{"compound": "IrAgCu2", "space_group": "P2/m", "method": "DFT (r2SCAN)", "density of electronic states g(E) within roughly 0.2 eV on either side of the Fermi level [states/eV per atom]": 0.679, "Fermi velocity averaged over the Fermi surface [10⁵ m/s]": 4.043}
{"compound": "OsRuRh8", "space_group": "P2/m", "system": "-3% biaxial strain in the (100) plane", "method": "vdW-DF-cx", "computed bandgap energy [eV]": 0.0}
{"compound": "ordered GaP0.25As0.25Sb0.5", "space_group": "Amm2", "method": "hybrid DFT (HSE06)", "strong-absorption onset (α = 10 μm⁻¹) [eV]": 2.128, "reflectivity at 589 nm [%]": 35.32, "RI at 589 nm": 3.877, "imaginary part of the refractive index at 589 nm": 0.441, "RI at 193 nm": 1.400, "imaginary part of the refractive index at 193 nm": 2.691}
{"compound": "Sr2NiTaO6", "space_group": "Fm-3m", "system": "spins alternating (001) planes", "method": "DFT (PBEsol)", "net magnetization [Bohr magnetons per atom]": 0.0}
{"compound": "C6H16CoN10O8", "space_group": "P-1", "system": "+1.2% biaxial strain in the (001) plane", "method": "rVV10", "net magnetization [Bohr magnetons per atom]": 0.1}
{"compound": "La2OSeF2", "space_group": "R-3m", "method": "hybrid DFT (HSE06)", "computed minimum vertical band gap [eV]": 4.045}
{"compound": "TiAu4", "space_group": "I4/m", "system": "-1% biaxial strain in the (001) plane", "method": "hybrid DFT (HSE06)", "energy difference ΔE with respect to the unstrained lattice [meV/atom]": 0.563, "mean in-plane stress σ_∥ (positive = tensile) [GPa]": -0.454}
{"compound": "Hf3MoC4", "space_group": "I4/mmm", "method": "r2SCAN+SOC", "ΔH_f [eV/atom]": -0.8}